Computed values

A surface Ti atom (bonded to 8 Si, and to Cl and Mo of the adsorbate; level with the adsorbate-free surface's top heavy atom; one of 2 alike) beside reacted MoCl5 (split into Cl3Mo (on Si and Ti) and 2 × Cl (on Ti)) on pristine C54 TiSi2(001) (coverage 0.64 per nm²) was studied in r2SCAN ΔSCF on r2SCAN+rVV10 geometries (remark: its lab check passed, but had no case like this; the thin slab distorts; the surface is metastable, as it has a lower form; may be in another magnetic state; other products may be lower), where its initial-state Ti 2p3/2 chemical shift referenced to the substrate signal equals 0.98 eV.